According to r²SCAN, Ir<sub>2</sub>MnV (P4/mmm, #123) has a bulk modulus B of 239 GPa.
According to r²SCAN, Pt<sub>3</sub>RhMg<sub>4</sub> (I4/mmm, #139) has a bulk modulus B of 134 GPa.